Relaxed structures from a DFT study of RuH2(PF3)4 adsorbed on Ru(0001) precovered with 5.7 NH per nm²

They can include metastable forms and reference structures, such as a clean host or a free molecule. Learned potentials proposed many of the starting structures, and made any amorphous part.

A slab (F12H11N9P4Ru101), relaxed in rev-vdW-DF2 with the first 50 atoms held:
137
Lattice="13.5531 0 0 -6.7765 11.7373 0 0 0 27.5" pbc="T T F"
Ru 0 1.565 6
Ru 2.711 1.565 6
Ru 5.421 1.565 6
Ru 8.132 1.565 6
Ru 10.842 1.565 6
Ru -1.355 3.912 6
Ru 1.355 3.912 6
Ru 4.066 3.912 6
Ru 6.777 3.912 6
Ru 9.487 3.912 6
Ru -2.711 6.26 6
Ru 0 6.26 6
Ru 2.711 6.26 6
Ru 5.421 6.26 6
Ru 8.132 6.26 6
Ru -4.066 8.607 6
Ru -1.355 8.607 6
Ru 1.355 8.607 6
Ru 4.066 8.607 6
Ru 6.776 8.607 6
Ru -5.421 10.955 6
Ru -2.711 10.955 6
Ru 0 10.955 6
Ru 2.711 10.955 6
Ru 5.421 10.955 6
Ru 1.355 0.782 8.138
Ru 4.066 0.782 8.138
Ru 6.777 0.782 8.138
Ru 9.487 0.782 8.138
Ru 12.198 0.782 8.138
Ru 0 3.13 8.138
Ru 2.711 3.13 8.138
Ru 5.421 3.13 8.138
Ru 8.132 3.13 8.138
Ru 10.843 3.13 8.138
Ru -1.355 5.477 8.138
Ru 1.355 5.477 8.138
Ru 4.066 5.477 8.138
Ru 6.777 5.477 8.138
Ru 9.487 5.477 8.138
Ru -2.711 7.825 8.138
Ru 0 7.825 8.138
Ru 2.711 7.825 8.138
Ru 5.421 7.825 8.138
Ru 8.132 7.825 8.138
Ru -4.066 10.172 8.138
Ru -1.355 10.172 8.138
Ru 1.355 10.172 8.138
Ru 4.066 10.172 8.138
Ru 6.777 10.172 8.138
Ru 2.715 1.544 10.236
Ru -2.708 6.251 10.245
Ru -0.028 6.264 10.235
Ru 5.439 6.274 10.237
Ru -4.071 8.607 10.238
Ru 1.355 8.6 10.246
Ru 0.003 10.95 10.24
Ru 5.436 10.962 10.244
Ru 0 1.56 10.268
Ru 5.404 1.552 10.281
Ru 8.153 1.575 10.262
Ru 10.851 1.565 10.278
Ru -1.353 3.915 10.276
Ru 1.362 3.913 10.29
Ru 4.075 3.914 10.284
Ru 6.784 3.911 10.255
Ru 9.49 3.899 10.264
Ru 8.116 6.248 10.297
Ru 2.709 6.258 10.289
Ru -1.328 8.625 10.331
Ru 4.083 8.592 10.255
Ru 6.775 8.61 10.253
Ru -5.409 10.949 10.286
Ru -2.709 10.952 10.261
Ru 2.698 10.957 10.29
Ru 9.49 0.799 12.336
Ru -0.037 3.085 12.331
Ru 9.509 5.494 12.31
Ru 4.098 10.164 12.322
Ru 12.217 0.731 12.4
Ru 1.314 0.761 12.386
Ru 6.798 0.802 12.36
Ru 5.463 3.084 12.385
Ru 8.131 3.093 12.387
Ru -1.374 5.508 12.366
Ru -2.713 7.795 12.371
Ru 5.42 7.822 12.379
Ru 8.128 7.82 12.361
Ru 2.716 7.872 12.353
Ru 1.385 10.17 12.446
Ru 6.76 10.193 12.357
Ru 4.055 0.824 12.471
Ru 2.717 3.204 12.452
Ru 10.815 3.167 12.536
Ru 1.392 5.414 12.477
Ru 3.995 5.467 12.476
Ru 6.784 5.481 12.47
Ru -0.01 7.803 12.504
Ru -4.093 10.125 12.474
Ru -1.338 10.196 12.474
H 12.143 2.263 13.409
N 2.623 1.615 13.642
N 6.817 3.844 13.674
N -0.053 6.166 13.683
N 5.395 6.313 13.664
N -4.084 8.48 13.669
N 1.437 8.599 13.687
N -2.736 10.96 13.68
N 0.072 11.053 13.664
N 2.708 4.692 13.807
H 4.377 9.56 13.968
P 10.48 3.836 14.601
H 2.616 1.596 14.667
H 6.809 3.828 14.701
H -0.08 6.135 14.709
H 5.381 6.323 14.69
H -4.102 8.462 14.695
H 1.457 8.614 14.714
Ru 5.392 10.849 14.7
H -2.761 10.959 14.707
H 0.083 11.065 14.691
H 2.695 4.672 14.832
F 9.635 5.151 14.993
F 9.103 0.369 15.295
F 0.221 2.033 15.48
F -1.813 4.185 15.513
F 9.773 2.907 15.679
P -0.025 0.486 15.77
P 3.567 11.266 15.848
F 7.371 8.399 15.859
F 1.52 0.093 15.951
P 6 9.198 16.007
F 5.064 7.911 16.161
F 2.684 9.995 16.269
F 10.386 0.195 17.283
F -0.309 0.681 17.318
F 6.155 9.473 17.564

A slab (F12H11N9P4Ru101), relaxed in rev-vdW-DF2 with the first 50 atoms held:
137
Lattice="13.5531 0 0 -6.7765 11.7373 0 0 0 27.5" pbc="T T F"
Ru 0 1.565 6
Ru 2.711 1.565 6
Ru 5.421 1.565 6
Ru 8.132 1.565 6
Ru 10.842 1.565 6
Ru -1.355 3.912 6
Ru 1.355 3.912 6
Ru 4.066 3.912 6
Ru 6.777 3.912 6
Ru 9.487 3.912 6
Ru -2.711 6.26 6
Ru 0 6.26 6
Ru 2.711 6.26 6
Ru 5.421 6.26 6
Ru 8.132 6.26 6
Ru -4.066 8.607 6
Ru -1.355 8.607 6
Ru 1.355 8.607 6
Ru 4.066 8.607 6
Ru 6.776 8.607 6
Ru -5.421 10.955 6
Ru -2.711 10.955 6
Ru 0 10.955 6
Ru 2.711 10.955 6
Ru 5.421 10.955 6
Ru 1.355 0.782 8.138
Ru 4.066 0.782 8.138
Ru 6.777 0.782 8.138
Ru 9.487 0.782 8.138
Ru 12.198 0.782 8.138
Ru 0 3.13 8.138
Ru 2.711 3.13 8.138
Ru 5.421 3.13 8.138
Ru 8.132 3.13 8.138
Ru 10.843 3.13 8.138
Ru -1.355 5.477 8.138
Ru 1.355 5.477 8.138
Ru 4.066 5.477 8.138
Ru 6.777 5.477 8.138
Ru 9.487 5.477 8.138
Ru -2.711 7.825 8.138
Ru 0 7.825 8.138
Ru 2.711 7.825 8.138
Ru 5.421 7.825 8.138
Ru 8.132 7.825 8.138
Ru -4.066 10.172 8.138
Ru -1.355 10.172 8.138
Ru 1.355 10.172 8.138
Ru 4.066 10.172 8.138
Ru 6.777 10.172 8.138
Ru 2.712 1.542 10.227
Ru 6.788 3.92 10.248
Ru -0.026 6.262 10.234
Ru 5.438 6.274 10.234
Ru -4.065 8.612 10.241
Ru 1.36 8.601 10.249
Ru -0.003 10.948 10.247
Ru 5.435 10.96 10.243
Ru 0 1.556 10.269
Ru 5.415 1.562 10.255
Ru 8.139 1.562 10.287
Ru 10.848 1.565 10.28
Ru -1.354 3.914 10.277
Ru 1.361 3.911 10.286
Ru 4.082 3.907 10.318
Ru 9.492 3.898 10.259
Ru -2.708 6.256 10.252
Ru 2.711 6.256 10.291
Ru 8.122 6.257 10.294
Ru -1.334 8.604 10.296
Ru 4.082 8.593 10.251
Ru 6.779 8.61 10.263
Ru -5.422 10.95 10.256
Ru -2.706 10.965 10.298
Ru 2.695 10.962 10.283
Ru 9.482 0.796 12.346
Ru -0.037 3.075 12.331
Ru 9.512 5.496 12.308
Ru 2.716 7.865 12.349
Ru 4.089 10.167 12.318
Ru 1.336 0.742 12.372
Ru 12.211 0.734 12.394
Ru 8.165 3.11 12.389
Ru -1.386 5.498 12.367
Ru -2.707 7.835 12.373
Ru 5.417 7.833 12.377
Ru 8.139 7.836 12.376
Ru -4.061 10.162 12.39
Ru -1.359 10.164 12.387
Ru 6.753 10.201 12.357
Ru 4.029 0.778 12.464
Ru 6.793 0.774 12.464
Ru 5.469 3.119 12.458
Ru 2.688 3.194 12.469
Ru 10.813 3.165 12.542
Ru 1.398 5.414 12.471
Ru 3.992 5.457 12.485
Ru 6.787 5.511 12.453
Ru -0.018 7.784 12.492
Ru 1.386 10.164 12.453
H 12.147 2.265 13.408
N 2.607 1.56 13.651
N 5.413 1.552 13.688
N 6.891 3.93 13.668
N -0.055 6.155 13.675
N 5.393 6.322 13.659
N -4.051 8.59 13.65
N 1.431 8.578 13.676
N 0.007 10.927 13.664
N 2.698 4.685 13.815
H 4.372 9.541 13.958
P 10.501 3.834 14.611
H 2.611 1.547 14.677
H 5.426 1.544 14.715
H 6.88 3.908 14.696
H -0.08 6.125 14.701
H 5.393 6.334 14.685
H -4.068 8.591 14.676
H 1.45 8.587 14.703
H 0.019 10.926 14.691
Ru 5.351 10.851 14.697
H 2.672 4.677 14.841
F 9.602 5.105 15.019
F 9.048 0.342 15.334
F 0.163 2.052 15.465
F -1.795 4.24 15.503
F 9.861 2.867 15.699
P -0.088 0.509 15.772
F 7.384 8.436 15.832
P 3.519 11.227 15.852
F 1.45 0.119 15.981
P 6.003 9.213 15.999
F 5.089 7.91 16.161
F 2.644 9.938 16.236
F 10.338 0.108 17.308
F -0.401 0.726 17.312
F 6.171 9.489 17.554

A slab (F12H11N9P4Ru101), relaxed in rev-vdW-DF2 with the first 50 atoms held:
137
Lattice="13.5531 0 0 -6.7765 11.7373 0 0 0 27.5" pbc="T T F"
Ru 0 1.565 6
Ru 2.711 1.565 6
Ru 5.421 1.565 6
Ru 8.132 1.565 6
Ru 10.842 1.565 6
Ru -1.355 3.912 6
Ru 1.355 3.912 6
Ru 4.066 3.912 6
Ru 6.777 3.912 6
Ru 9.487 3.912 6
Ru -2.711 6.26 6
Ru 0 6.26 6
Ru 2.711 6.26 6
Ru 5.421 6.26 6
Ru 8.132 6.26 6
Ru -4.066 8.607 6
Ru -1.355 8.607 6
Ru 1.355 8.607 6
Ru 4.066 8.607 6
Ru 6.776 8.607 6
Ru -5.421 10.955 6
Ru -2.711 10.955 6
Ru 0 10.955 6
Ru 2.711 10.955 6
Ru 5.421 10.955 6
Ru 1.355 0.782 8.138
Ru 4.066 0.782 8.138
Ru 6.777 0.782 8.138
Ru 9.487 0.782 8.138
Ru 12.198 0.782 8.138
Ru 0 3.13 8.138
Ru 2.711 3.13 8.138
Ru 5.421 3.13 8.138
Ru 8.132 3.13 8.138
Ru 10.843 3.13 8.138
Ru -1.355 5.477 8.138
Ru 1.355 5.477 8.138
Ru 4.066 5.477 8.138
Ru 6.777 5.477 8.138
Ru 9.487 5.477 8.138
Ru -2.711 7.825 8.138
Ru 0 7.825 8.138
Ru 2.711 7.825 8.138
Ru 5.421 7.825 8.138
Ru 8.132 7.825 8.138
Ru -4.066 10.172 8.138
Ru -1.355 10.172 8.138
Ru 1.355 10.172 8.138
Ru 4.066 10.172 8.138
Ru 6.777 10.172 8.138
Ru 2.714 1.567 10.244
Ru 6.797 3.904 10.243
Ru -2.704 6.255 10.244
Ru -4.071 8.609 10.237
Ru 0.001 10.953 10.241
Ru 5.426 10.963 10.241
Ru -0.013 1.559 10.274
Ru 5.409 1.558 10.282
Ru 8.155 1.577 10.258
Ru 10.851 1.562 10.279
Ru -1.356 3.908 10.271
Ru 1.363 3.92 10.284
Ru 4.072 3.922 10.279
Ru 9.491 3.899 10.26
Ru -0.012 6.253 10.255
Ru 2.714 6.256 10.262
Ru 5.431 6.259 10.259
Ru 8.113 6.257 10.293
Ru -1.339 8.629 10.324
Ru 1.356 8.605 10.252
Ru 4.072 8.578 10.305
Ru 6.776 8.604 10.269
Ru -5.397 10.958 10.271
Ru -2.713 10.956 10.257
Ru 2.696 10.954 10.281
Ru 9.489 0.8 12.333
Ru -0.004 3.118 12.332
Ru 9.51 5.489 12.304
Ru 4.073 10.183 12.321
Ru 6.779 10.206 12.322
Ru 12.216 0.702 12.408
Ru 1.321 0.78 12.376
Ru 6.798 0.805 12.353
Ru 5.43 3.106 12.375
Ru 8.129 3.09 12.388
Ru 2.721 3.167 12.377
Ru -1.392 5.498 12.364
Ru -2.716 7.799 12.369
Ru 8.139 7.814 12.366
Ru 1.377 10.186 12.442
Ru 4.049 0.83 12.476
Ru 10.81 3.154 12.53
Ru 1.339 5.408 12.495
Ru 4.033 5.456 12.455
Ru 6.807 5.476 12.451
Ru -0.058 7.812 12.496
Ru 2.703 7.83 12.475
Ru 5.465 7.919 12.494
Ru -4.088 10.132 12.469
Ru -1.345 10.203 12.474
H 12.176 2.274 13.381
N 2.615 1.657 13.649
N 5.456 6.286 13.634
N 6.802 3.837 13.661
N -0.111 6.171 13.694
N 2.706 6.207 13.708
N -4.083 8.49 13.672
N 1.348 8.643 13.682
H 4.448 9.046 13.743
N -2.74 10.97 13.681
N 0.06 11.066 13.664
P 10.439 3.772 14.604
H 2.596 1.65 14.674
H 6.783 3.829 14.687
H -0.135 6.142 14.72
H 2.713 6.235 14.735
H 5.405 6.248 14.657
H -4.096 8.47 14.699
H 1.361 8.655 14.709
Ru 5.437 10.367 14.669
H -2.772 10.964 14.708
H 0.072 11.074 14.691
F 9.66 5.125 15.003
F 9.304 0.22 15.267
F 0.141 1.574 15.489
F 9.646 2.859 15.633
F -1.861 4.027 15.553
P 0.053 0.002 15.691
F -5.147 11.46 15.738
P 3.625 10.921 15.778
F 7.259 7.844 15.886
P 5.959 8.752 16.04
F 2.572 9.772 16.175
F 4.928 7.54 16.253
F 3.752 11.528 17.236
F 13.435 0.082 17.268
F 6.158 9.057 17.581

A slab (F12H11N9P4Ru101), relaxed in rev-vdW-DF2 with the first 50 atoms held:
137
Lattice="13.5531 0 0 -6.7765 11.7373 0 0 0 27.5" pbc="T T F"
Ru 0 1.565 6
Ru 2.711 1.565 6
Ru 5.421 1.565 6
Ru 8.132 1.565 6
Ru 10.842 1.565 6
Ru -1.355 3.912 6
Ru 1.355 3.912 6
Ru 4.066 3.912 6
Ru 6.777 3.912 6
Ru 9.487 3.912 6
Ru -2.711 6.26 6
Ru 0 6.26 6
Ru 2.711 6.26 6
Ru 5.421 6.26 6
Ru 8.132 6.26 6
Ru -4.066 8.607 6
Ru -1.355 8.607 6
Ru 1.355 8.607 6
Ru 4.066 8.607 6
Ru 6.776 8.607 6
Ru -5.421 10.955 6
Ru -2.711 10.955 6
Ru 0 10.955 6
Ru 2.711 10.955 6
Ru 5.421 10.955 6
Ru 1.355 0.782 8.138
Ru 4.066 0.782 8.138
Ru 6.777 0.782 8.138
Ru 9.487 0.782 8.138
Ru 12.198 0.782 8.138
Ru 0 3.13 8.138
Ru 2.711 3.13 8.138
Ru 5.421 3.13 8.138
Ru 8.132 3.13 8.138
Ru 10.843 3.13 8.138
Ru -1.355 5.477 8.138
Ru 1.355 5.477 8.138
Ru 4.066 5.477 8.138
Ru 6.777 5.477 8.138
Ru 9.487 5.477 8.138
Ru -2.711 7.825 8.138
Ru 0 7.825 8.138
Ru 2.711 7.825 8.138
Ru 5.421 7.825 8.138
Ru 8.132 7.825 8.138
Ru -4.066 10.172 8.138
Ru -1.355 10.172 8.138
Ru 1.355 10.172 8.138
Ru 4.066 10.172 8.138
Ru 6.777 10.172 8.138
Ru 2.709 1.556 10.247
Ru 5.423 6.266 10.249
Ru -4.069 8.602 10.241
Ru 5.437 10.965 10.243
Ru -0.006 1.561 10.264
Ru 5.418 1.564 10.267
Ru 8.145 1.566 10.26
Ru 10.851 1.562 10.28
Ru -1.355 3.914 10.275
Ru 1.374 3.909 10.285
Ru 4.077 3.906 10.282
Ru 6.777 3.904 10.277
Ru 9.497 3.897 10.262
Ru 2.721 6.248 10.281
Ru -2.694 6.27 10.276
Ru -0.009 6.264 10.27
Ru 8.126 6.252 10.278
Ru -1.341 8.599 10.277
Ru 1.356 8.603 10.259
Ru 4.073 8.597 10.259
Ru 6.777 8.609 10.259
Ru 0.008 10.948 10.262
Ru -5.422 10.956 10.251
Ru -2.711 10.96 10.297
Ru 2.705 10.961 10.267
Ru 9.448 0.788 12.336
Ru 0.009 3.099 12.329
Ru 9.517 5.495 12.309
Ru 4.096 10.173 12.317
Ru 1.346 0.74 12.37
Ru 6.834 0.713 12.391
Ru 12.218 0.734 12.395
Ru 8.16 3.12 12.38
Ru 1.378 5.43 12.377
Ru -1.373 5.47 12.392
Ru 2.739 7.837 12.357
Ru 5.428 7.845 12.37
Ru 8.127 7.832 12.355
Ru -4.108 10.172 12.377
Ru -1.354 10.19 12.373
Ru 1.393 10.247 12.393
Ru 6.753 10.205 12.354
Ru 4.075 0.717 12.47
Ru 2.671 3.156 12.479
Ru 10.822 3.169 12.537
Ru 4.02 5.512 12.491
Ru 6.823 5.516 12.463
Ru -2.747 7.827 12.486
Ru 5.459 3.116 12.593
Ru 0.018 7.808 12.577
H 12.168 2.275 13.388
N 2.633 1.507 13.648
N 5.508 1.39 13.698
N 6.96 3.947 13.711
N 3.977 3.964 13.733
N 0.018 6.083 13.683
N 5.436 6.362 13.666
N -4.174 8.625 13.672
N -1.396 8.691 13.693
N 1.498 8.695 13.657
H 4.356 9.567 13.971
P 10.497 3.794 14.618
H 5.538 1.357 14.724
H 2.645 1.5 14.674
H 6.986 3.961 14.739
H -0.01 6.024 14.708
H 5.428 6.362 14.692
H -4.209 8.639 14.697
H -1.444 8.722 14.719
H 1.55 8.731 14.683
Ru 5.353 10.856 14.703
H 3.952 3.979 14.761
F 9.601 5.061 15.044
F 9.025 0.285 15.316
F 0.191 2.044 15.462
F -1.801 4.184 15.521
F 9.851 2.811 15.688
P -0.073 0.507 15.774
F 7.362 8.45 15.89
P 3.52 11.235 15.862
F 1.461 0.101 15.986
P 5.973 9.223 16.024
F 5.064 7.916 16.168
F 2.695 9.934 16.306
F 10.336 0.176 17.291
F -0.385 0.728 17.312
F 6.107 9.502 17.582

A slab (F12H11N9P4Ru101), relaxed in rev-vdW-DF2 with the first 50 atoms held:
137
Lattice="13.5531 0 0 -6.7765 11.7373 0 0 0 27.5" pbc="T T F"
Ru 0 1.565 6
Ru 2.711 1.565 6
Ru 5.421 1.565 6
Ru 8.132 1.565 6
Ru 10.842 1.565 6
Ru -1.355 3.912 6
Ru 1.355 3.912 6
Ru 4.066 3.912 6
Ru 6.777 3.912 6
Ru 9.487 3.912 6
Ru -2.711 6.26 6
Ru 0 6.26 6
Ru 2.711 6.26 6
Ru 5.421 6.26 6
Ru 8.132 6.26 6
Ru -4.066 8.607 6
Ru -1.355 8.607 6
Ru 1.355 8.607 6
Ru 4.066 8.607 6
Ru 6.776 8.607 6
Ru -5.421 10.955 6
Ru -2.711 10.955 6
Ru 0 10.955 6
Ru 2.711 10.955 6
Ru 5.421 10.955 6
Ru 1.355 0.782 8.138
Ru 4.066 0.782 8.138
Ru 6.777 0.782 8.138
Ru 9.487 0.782 8.138
Ru 12.198 0.782 8.138
Ru 0 3.13 8.138
Ru 2.711 3.13 8.138
Ru 5.421 3.13 8.138
Ru 8.132 3.13 8.138
Ru 10.843 3.13 8.138
Ru -1.355 5.477 8.138
Ru 1.355 5.477 8.138
Ru 4.066 5.477 8.138
Ru 6.777 5.477 8.138
Ru 9.487 5.477 8.138
Ru -2.711 7.825 8.138
Ru 0 7.825 8.138
Ru 2.711 7.825 8.138
Ru 5.421 7.825 8.138
Ru 8.132 7.825 8.138
Ru -4.066 10.172 8.138
Ru -1.355 10.172 8.138
Ru 1.355 10.172 8.138
Ru 4.066 10.172 8.138
Ru 6.777 10.172 8.138
Ru 5.411 1.563 10.248
Ru 1.365 3.923 10.249
Ru 4.068 3.911 10.244
Ru -0.016 1.555 10.284
Ru 2.732 1.561 10.295
Ru 8.15 1.552 10.288
Ru 10.848 1.551 10.264
Ru -1.353 3.913 10.281
Ru 6.773 3.93 10.291
Ru 9.503 3.923 10.278
Ru -2.713 6.243 10.29
Ru 2.699 6.242 10.294
Ru 5.431 6.247 10.251
Ru 0.011 6.259 10.258
Ru 8.13 6.251 10.258
Ru -4.072 8.618 10.289
Ru -1.337 8.608 10.29
Ru 1.342 8.61 10.277
Ru 4.071 8.626 10.286
Ru 6.783 8.606 10.283
Ru -5.416 10.934 10.28
Ru -2.713 10.961 10.257
Ru 0 10.951 10.282
Ru 2.721 10.963 10.264
Ru 5.413 10.956 10.263
Ru 1.364 0.776 12.314
Ru 8.135 3.139 12.314
Ru -2.707 7.823 12.321
Ru 2.706 7.818 12.314
Ru 6.807 0.808 12.378
Ru 0.014 3.09 12.376
Ru 2.712 3.14 12.373
Ru 5.416 3.121 12.371
Ru 10.849 3.2 12.405
Ru 9.569 5.43 12.417
Ru -1.436 5.454 12.405
Ru 4.077 5.471 12.374
Ru 5.385 7.836 12.38
Ru 0.002 7.912 12.415
Ru 8.159 7.908 12.408
Ru -4.141 10.124 12.417
Ru -1.291 10.108 12.407
Ru 1.293 10.139 12.404
Ru 6.843 10.129 12.408
Ru 4.066 0.826 12.483
Ru 9.426 0.796 12.495
Ru 12.245 0.83 12.491
Ru 6.743 5.449 12.482
Ru 1.395 5.459 12.484
Ru 4.089 10.109 12.49
N -0.059 6.317 13.603
N 8.214 6.283 13.6
N -2.727 10.873 13.601
N 5.507 1.62 13.684
N 10.822 1.675 13.672
N 1.365 3.812 13.684
N 5.335 6.301 13.683
N 2.628 10.877 13.67
N 5.532 10.918 13.67
H -0.102 6.313 14.629
H 8.205 6.317 14.624
H -2.712 10.863 14.625
H 5.533 1.615 14.71
H 10.829 1.683 14.698
H 1.342 3.793 14.71
H 5.324 6.327 14.708
H 2.621 10.873 14.696
H 5.534 10.912 14.696
H -1.949 7.4 15.487
F -1.756 4.359 15.876
F 0.738 8.81 15.885
F 9.517 4.969 16.217
F -0.962 10.44 16.254
F 8.425 7.801 16.426
F -3.955 9.875 16.392
P -2.614 5.269 16.817
P -0.479 9.057 16.835
H -0.471 6.559 16.974
Ru -1.902 7.362 17.148
P -3.869 8.471 17.104
F 10.867 4.286 18.051
F 0.327 9.613 18.073
F -4.569 8.886 18.461
P -1.718 7.245 19.402
F -0.469 6.53 20.043
F -2.842 6.51 20.23
F -1.664 8.579 20.243

A slab (F12H11N9P4Ru101), relaxed in rev-vdW-DF2 with the first 50 atoms held:
137
Lattice="13.5531 0 0 -6.7765 11.7373 0 0 0 27.5" pbc="T T F"
Ru 0 1.565 6
Ru 2.711 1.565 6
Ru 5.421 1.565 6
Ru 8.132 1.565 6
Ru 10.842 1.565 6
Ru -1.355 3.912 6
Ru 1.355 3.912 6
Ru 4.066 3.912 6
Ru 6.777 3.912 6
Ru 9.487 3.912 6
Ru -2.711 6.26 6
Ru 0 6.26 6
Ru 2.711 6.26 6
Ru 5.421 6.26 6
Ru 8.132 6.26 6
Ru -4.066 8.607 6
Ru -1.355 8.607 6
Ru 1.355 8.607 6
Ru 4.066 8.607 6
Ru 6.776 8.607 6
Ru -5.421 10.955 6
Ru -2.711 10.955 6
Ru 0 10.955 6
Ru 2.711 10.955 6
Ru 5.421 10.955 6
Ru 1.355 0.782 8.138
Ru 4.066 0.782 8.138
Ru 6.777 0.782 8.138
Ru 9.487 0.782 8.138
Ru 12.198 0.782 8.138
Ru 0 3.13 8.138
Ru 2.711 3.13 8.138
Ru 5.421 3.13 8.138
Ru 8.132 3.13 8.138
Ru 10.843 3.13 8.138
Ru -1.355 5.477 8.138
Ru 1.355 5.477 8.138
Ru 4.066 5.477 8.138
Ru 6.777 5.477 8.138
Ru 9.487 5.477 8.138
Ru -2.711 7.825 8.138
Ru 0 7.825 8.138
Ru 2.711 7.825 8.138
Ru 5.421 7.825 8.138
Ru 8.132 7.825 8.138
Ru -4.066 10.172 8.138
Ru -1.355 10.172 8.138
Ru 1.355 10.172 8.138
Ru 4.066 10.172 8.138
Ru 6.777 10.172 8.138
Ru -0.007 1.57 10.243
Ru 6.77 8.593 10.244
Ru 2.719 10.963 10.247
Ru 2.701 1.561 10.31
Ru 5.42 1.576 10.258
Ru 8.145 1.572 10.278
Ru 10.83 1.563 10.253
Ru -1.337 3.912 10.296
Ru 1.359 3.92 10.252
Ru 4.073 3.899 10.258
Ru 6.787 3.909 10.273
Ru 9.483 3.914 10.267
Ru 2.701 6.243 10.268
Ru -2.707 6.261 10.276
Ru 0.01 6.264 10.257
Ru 5.437 6.271 10.287
Ru 8.136 6.255 10.264
Ru -4.06 8.621 10.315
Ru -1.342 8.613 10.256
Ru 1.346 8.596 10.288
Ru 4.072 8.603 10.251
Ru -5.421 10.948 10.255
Ru -0.008 10.948 10.282
Ru 5.414 10.928 10.332
Ru -2.694 10.956 10.252
Ru 6.778 0.825 12.315
Ru 5.411 3.135 12.34
Ru 10.801 3.151 12.329
Ru 6.775 5.432 12.33
Ru 4.104 5.461 12.316
Ru 9.523 5.492 12.341
Ru 9.492 0.823 12.391
Ru 12.164 0.79 12.372
Ru 4.091 0.883 12.404
Ru 2.81 3.097 12.406
Ru 8.139 3.129 12.353
Ru -1.422 5.424 12.409
Ru 8.208 7.745 12.415
Ru -2.797 7.78 12.423
Ru 2.697 7.784 12.369
Ru 1.317 10.189 12.377
Ru 1.313 0.768 12.474
Ru -0.013 3.11 12.451
Ru 1.388 5.509 12.465
Ru 0.033 7.842 12.497
Ru 5.391 7.782 12.457
Ru 6.786 10.136 12.467
Ru -4.06 10.206 12.455
Ru -1.307 10.177 12.46
Ru 4.04 10.193 12.505
N 1.463 3.889 13.628
N 6.831 8.476 13.644
N -2.642 11.07 13.637
N -0.115 1.558 13.691
N -0.045 6.216 13.658
N 3.993 8.532 13.685
N -1.412 8.585 13.656
N -5.423 10.938 13.71
N 2.607 11.042 13.672
H -0.098 1.537 14.718
H 1.451 3.857 14.653
H -0.08 6.194 14.684
H 3.973 8.536 14.712
H 6.844 8.489 14.671
H -1.45 8.573 14.682
H -5.423 10.944 14.738
H -2.676 11.07 14.663
H 2.573 11.058 14.697
H 8.115 2.913 15.149
F 6.869 0.244 15.535
F 11.086 3.117 15.606
F 7.282 6.096 15.804
F 5.335 4.717 15.915
F 10.264 5.338 15.904
F 5.059 1.691 16.075
P 6.533 1.398 16.546
P 10.074 3.902 16.511
P 6.748 4.841 16.595
H 8.991 1.648 16.775
Ru 8.051 3.005 16.816
F 6.184 0.48 17.786
F 11.019 4.069 17.769
F 6.279 5.615 17.899
P 8.082 2.987 19.078
F 8.897 1.865 19.831
F 6.726 2.839 19.876
F 8.657 4.232 19.86
